DFT results

Task: estimate the r²SCAN result for Mn3 S6 Ti1 in R3, #146 (at 300 K).
Answer: cubic anharmonic force as a percentage of the harmonic force at classical thermal displacements 21, four-phonon percentage of the total scattering rate of heat-carrying phonons 5 and percentage of lattice thermal conductivity from wave-like tunnelling 13

Task: estimate the r²SCAN + SOC result for holes in Ga2 P2 Sr1 in R-3m, #166 (remark: The undoped crystal's own electrons and holes change the coefficient by 10 μV/K or more up to 10¹⁸ per cm³ at 600 K and up to 10¹⁹ at 900 K, and the second set's often at heavier doping and lower temperature too. Those values hang on the gap, and on giving electrons and holes the same relaxation time. r2SCAN usually makes a gap too narrow. HSE06 gives these bands a gap of 0.56 eV).
Answer: Seebeck coefficient at 300 K and a carrier concentration of 1e+18 cm⁻³ 286 μV/K, Seebeck coefficient at 300 K and a carrier concentration of 1e+19 cm⁻³ 119 μV/K and Seebeck coefficient at 300 K and a carrier concentration of 1e+20 cm⁻³ 36 μV/K

Q: What does r²SCAN give for Li2 O3 Ta1 in Fddd, #70?
A: The average self-force constant of Li is 50 N/m, the average self-force constant of Ta is 515 N/m and the average self-force constant of O is 205 N/m.

Q: What does r²SCAN give for Cu3 Sn1 in Cmcm, #63?
A: The Cu-projected mean phonon frequency is 134 cm-1 and the Sn-projected mean phonon frequency is 127 cm-1.

Q: What does r²SCAN give for Ba3 In2 O5 Se1 in P4/mmm, #123 (remark: without LO-TO splitting)?
A: The ω_max(Γ) is 691 cm-1.

Task: estimate the r²SCAN result for ThPdIn in P-62m.
Answer: axial strain εa (%) at a volume strain of 1% 0.43 and relative change in cell parameter c (%) for a relative volume change of 1% 0.14

Q: What does r²SCAN+rVV10 give for Ba6 Se4 Te1 in Cmcm, #63 (at 300 K)?
A: The frequency at 50% cumulative lattice thermal conductivity is 36 cm-1 and the frequency at 90% cumulative lattice thermal conductivity is 74 cm-1.

Task: estimate the r²SCAN result for As2 Ba1 Zn2 in P-3m1, #164 (at 300 K).
Answer: cubic anharmonic force as a percentage of the harmonic force at classical thermal displacements 23, four-phonon percentage of the total scattering rate of heat-carrying phonons 7 and percentage of lattice thermal conductivity from wave-like tunnelling 3